the reaction SiH2* → SiH* + H* on Ru(0001) by RPBE//rev-vdW-DF2 (remark: not checked against measurements) => energy of reaction with all species adsorbed separately -0.09 eV
Ta(NH3)Cl(ads) → Ta(NH2)Cl(ads) + H(ads) on ε-TaN(10-11) (N termination) by optB88-vdW//rev-vdW-DF2 (remark: this method puts whole depositions too far uphill) => energy of reaction with all species adsorbed separately -1.57 eV
amorphous Si3N4, surface groups: 4.3 NH2/nm² + 4.3 NH/nm², reaction ZrCp(NMe2)3 → ZrC11H23N3* (in which the surface's N-Si bond parts; ZrCp(NMe2)3 = (cyclopentadienyl)tris(dimethylamido)zirconium), 1.16 nm² surface unit cell by HSE06-D3(BJ)//r2SCAN+rVV10 (remark: not checked against measurements; its edge-sharing tetrahedra may be unusually reactive; one patch of a glass that a learned potential made; other bonds change too; the slab has a lower form) => reaction energy with the products still adsorbed and the surface annealed, referenced to the separated reactants -1.56 eV
Si0.5Ge0.5(100)-(2×1), with one F on each dimer atom, etch step (*Ge)2GeF2 → the surface without it + GeF2(g) (GeF2 leaving; once the site has reacted with 1 F2), surface unit cell of 1.22 nm² by RPBE//r2SCAN+rVV10 (remark: r2SCAN+rVV10 missed its lab check on desorption; one random arrangement of the alloy) => E_rxn to the isolated products 0.67 eV, E_des of the gaseous product 0.05 eV
N-transfer step from adsorbed HCN to the Cu(111) surface, HCN* → CH* + N* by optB88-vdW//rev-vdW-DF2 (remark: not checked against measurements) => energy of reaction with all species adsorbed separately 1.82 eV
Cu2O(100) with 5.6 bridging OH per nm² (a model of copper's native oxide), reaction Mo(MeCp)(CO)2(NO) → Mo(MeCp)(CO)(NO)* + CO (Mo(MeCp)(CO)2(NO) = dicarbonyl(methylcyclopentadienyl)(nitrosyl)molybdenum), 1.43 nm² cell by optB88-vdW//r2SCAN+rVV10 (remark: not checked against measurements) => reaction energy from the separated reactants to the adsorbed products 0.07 eV, net reaction energy with reactants and products at infinite separation 0.28 eV, by-product desorption energy 0.21 eV
clean Mo(110), reaction Mo(NtBu)2(NMe2)2 → Mo(NtBu)(NMe2)2* + NtBu* (Mo(NtBu)2(NMe2)2 = bis(tert-butylimido)bis(dimethylamido)molybdenum) at a full inhibitor layer of ethanol (bound by EtOH → C2H5O* + ½ H2; 5.9 per nm²), less one molecule per cell,, 1.54 nm² surface unit cell by r2SCAN+rVV10 (remark: not checked against measurements; a product has no bond to the surface, and might desorb; the reference layer relaxed to a lower form) => reaction energy from the separated reactants to the adsorbed products 2.65 eV
SiCH2CHCH2* ⟶ CH2CHCH2* + Si* at the Ni-terminated (100) facet of δ-phase Ni2Si (lattice constants b < a < c) by rev-vdW-DF2 (remark: not checked against measurements; the surface itself rearranges) => energy of reaction with all species adsorbed separately 0.12 eV
AlN(0001) with 3/4 ML NH2 and 1/4 ML NH3 on the top-layer Al atoms, reaction N-H* + Hf(MeCp)2Me2 → N-Hf(MeCp)Me2* + MeCpH (Hf(MeCp)2Me2 = dimethylbis(methylcyclopentadienyl)hafnium), 1.00 nm² surface unit cell by optB88-vdW//r2SCAN+rVV10 (remark: not checked against measurements; the polar slab has an unscreened field) => reaction energy from the separated reactants to the adsorbed products -0.63 eV, net reaction energy with reactants and products at infinite separation 0.03 eV, by-product desorption energy 0.66 eV
Si36N22C28H54 model of a-SiCN:H at 39 at% H, reaction Si-N + HCl → Si-Cl + H-N of one molecule with one Si-N bond, at one 1.79 Å bond picked for a low product and as typical, with the attacked Si bonded to 4 N, and the leaving N to 3 Si at angles of 112° and 127° to the bond by r2SCAN+rVV10 (remark: this method missed its lab check on reaction energies; the glass is a bond-switching model) => net reaction energy E_rxn (reference: molecule in vacuum and empty glass matrix, negative values favorable) -1.70 eV
F-transfer step from adsorbed WO2F2 to the W(110) surface, WO2F2* → WO2F* + F* by r2SCAN+rVV10//rev-vdW-DF2 (remark: this method puts whole depositions too far uphill) => energy of reaction with all species adsorbed separately -0.09 eV
Ir(CH3NC(CH3)NCH2)(CO)2* → Ir(CO)2* + CH3NC(CH3)NCH2* on the Al/Ir-terminated IrAl(110) surface by r2SCAN+rVV10//rev-vdW-DF2 (remark: this method puts whole depositions too far uphill) => energy of reaction with all species adsorbed separately -0.68 eV
dissociation of adsorbed AlHF into AlF* and H* on Al-terminated Al3Ta(110) by r2SCAN+rVV10//rev-vdW-DF2 (remark: this method puts whole depositions too far uphill) => energy of reaction with all species adsorbed separately 0.84 eV
AlCl2F* -> AlCl2* + F* on γ-TiAl(110) with Al termination by optB88-vdW//rev-vdW-DF2 (remark: this method puts whole depositions too far uphill) => energy of reaction with all species adsorbed separately 0.41 eV
the reaction Ti(CH3CH(CH3)OH)(CH3CH(CH3)O)(NH)* → Ti(CH3CH(CH3)O)(NH)* + CH3CH(CH3)OH* on N/Ti-terminated TiN(100) by r2SCAN+rVV10//rev-vdW-DF2 (remark: this method puts whole depositions too far uphill) => energy of reaction with all species adsorbed separately 0.20 eV
amorphous Ta2O5 surface bearing 4.7 OH groups per nm², reaction Ru(tmm)(CO)3 → Ru(tmm)(CO)2* + CO (Ru(tmm)(CO)3 = tricarbonyl(trimethylenemethane)ruthenium) at a full inhibitor layer of trimethoxy(propyl)silane (bound by Si(nPr)(OMe)3 + H* → SiC5H13O2* + CH4O; 1.6 per nm²), less one molecule per cell,, 1.27 nm² surface unit cell by HSE06-D3(BJ)//r2SCAN+rVV10 (remark: not checked against measurements; one patch of a glass that a learned potential made; the slab has a lower form) => reaction energy from the separated reactants to the adsorbed products 0.44 eV, net reaction energy with reactants and products at infinite separation 0.67 eV
the reaction Me-amd* + O* → CH3NC(CH3)NCH2* + OH* on Ni(111), Me-amd: N,N'-dimethylacetamidinate by RPBE//rev-vdW-DF2 (remark: not checked against measurements) => energy of reaction with all species adsorbed separately 0.14 eV
hydroxylated tetragonal SrTiO3(001), SrO-ended, with 3.3 OH that bridge two Sr and 3.3 lattice OH per nm², etch step HF(g) → F (on 2 Sr) + H (on 1 OH) (HF splitting its H-F bond, starting over Sr and O), 1.21 nm² cell by RPBE//r2SCAN+rVV10 (remark: not checked against measurements; the surface is metastable, as it has a lower form) => reaction energy relative to the separated reactants -1.08 eV, ΔE_rxn for the same dissociation from isolated reactants to the lowest-energy product located (not necessarily the bonding shown in the equation) -1.36 eV
reaction Ir(acac)(CO)2* → Ir(CH3C(O)CC(CH3)O)(CO)2* + H* on Ir(111) precovered with 5.0 O per nm², 1.61 nm² cell, acac: acetylacetonate by r2SCAN+rVV10//rev-vdW-DF2 (remark: this method puts whole depositions too far uphill) => energy of reaction with all species adsorbed separately -0.27 eV
amorphous TiO2 with 4.1 OH per nm², reaction O-H* + Mo(cht)(CO)3 → O-Mo(CO)3(cht·H)* (Mo(cht)(CO)3 = tricarbonyl(cycloheptatriene)molybdenum), 1.46 nm² cell by HSE06-D3(BJ)//r2SCAN+rVV10 (remark: not checked against measurements; one patch of a glass that a learned potential made) => reaction energy from the separated reactants to the adsorbed products -1.01 eV
bare amorphous InGaZnO4 surface, etch step HBr(g) → Br (on 2 Zn) + H (on 1 O) (HBr splitting its H-Br bond, starting over Ga and O), surface unit cell of 1.16 nm² by RPBE//r2SCAN+rVV10 (remark: not checked against measurements; one patch of a glass that a learned potential made) => reaction energy relative to the separated reactants -1.98 eV
reaction Ni(EtCp)2* → Ni(EtCp)* + (EtCp)* on Ni/Si-terminated NiSi(111) by optB88-vdW//rev-vdW-DF2 (remark: this method puts whole depositions too far uphill) => energy of reaction with all species adsorbed separately -2.74 eV
α-cristobalite SiO2(101) with 4.9 single Si-OH groups per nm², reaction O-InMe2* + O3 → O-InMe(OOOMe)* (oxidant's insertion; following O-H* + InMe3 → O-InMe2* + CH4; the grafted In is bonded to one O and one OH of the surface), surface cell area 1.63 nm² by HSE06-D3(BJ)//r2SCAN+rVV10 (remark: not checked against measurements) => reaction energy from separated reactants to product -2.64 eV, reaction energy for the lowest-energy site found, from separated reactants to product -2.93 eV
H-transfer step from adsorbed CHCHCHCHCHCHO to the Rh(111) surface, CHCHCHCHCHCHO* → CHCHCHCHCHCO* + H* by optB88-vdW//rev-vdW-DF2 (remark: not checked against measurements) => energy of reaction with all species adsorbed separately -0.26 eV